Computed values

amorphous SiOₓ with x = 1.75 (modelled as Si40O70), one N2 molecule by transition-state theory on rev-vdW-DF2 on r2SCAN+rVV10 geometries (remark: not checked against measurements; the glass is a bond-switching model; uncertain by an order of magnitude or more; a real film may be far more permeable) => log10 permeability in mol/(m s Pa) at 25 °C (dilute-gas limit, median of 5 cells) -34.1, log10 permeability in mol/(m s Pa) at 200 °C (dilute-gas limit, median of 5 cells) -27.1, log10 permeability in mol/(m s Pa) at 400 °C (dilute-gas limit, median of 5 cells) -23.5, log10 permeability in mol/(m s Pa) at 900 °C (dilute-gas limit, median of 5 cells) -19.7